First-principles data

r2SCAN+rVV10 predicts that a vacuum-separated ZrO2 (112) slab containing 3 cation planes and constructed from the tetragonal structure (space group P42/nmc) (Miller indices referred to a 3.6 × 3.6 × 5.2 Å cell, clean surface, symmetry-constrained) (remark: not checked against measurements; keeps its phase only while its symmetry is held; the k-mesh can miss a band edge) has an electron affinity (EA) based on the bulk conduction band edge, averaged over the top and bottom surfaces of 1.89 eV.

r2SCAN+rVV10 gives an unsupported 4-cation-layer (011) slab cleaved from ferroelectric o-HfO2 (Pca21) (polar axis ∥ c, adsorbate-free) (remark: not checked against measurements; it may have no barrier to the lower form; only metastable; the k-mesh can miss a band edge) an E_vac − E_CBM(bulk) at the positive polar face of 1.28 eV and an electron affinity from the bulk CBM at the negative polar surface of 1.97 eV.

r2SCAN+rVV10 gives an unsupported 8-cation-layer (101) slab cleaved from ferroelectric o-Hf0.5Zr0.5O2 (Pca21) (polar axis [001], Hf planes alternating with Zr planes, NH-for-O substitution at a coverage of 1 per 37 Å² on each surface) (remark: not checked against measurements; sensitive to the arrangement of H; the k-mesh can miss a band edge) an E_vac − E_CBM(bulk) at the positive polar face of 0.90 eV and an electron affinity from the bulk CBM at the negative polar surface of 2.49 eV.